First-principles data

Y2CrAuC [P4/mmm]
functional: DFT (r2SCAN)
remark: metallic, and in good metals electrons carry most of the heat
bulk over shear modulus: 1.64
longitudinal sound speed: 5.02 km/s
transverse sound speed: 2.91 km/s
mean sound speed: 3.23 km/s
Debye temperature: 358 K
minimum lattice thermal conductivity: 0.84 W/(m K)